Simulation summary

compound; space group; system; method; remark; E_form [eV atom⁻¹]
monoclinic P₈SiSn₃Zn₄; No. 5; -; WC; doubtful: it includes the strain energy of another functional's geometry; -0.19
RhPCl2; P3m1; sheet, 1 layer; rVV10; -; -0.81
tetragonal yttrium indium selenide Y₅InSe₄; No. 87; -; r2SCAN meta-GGA; -; -1.77
cubic ordered Hf₀.₅Zr₀.₅Ir₂; No. 216; -; RPA@r2SCAN; -; -0.66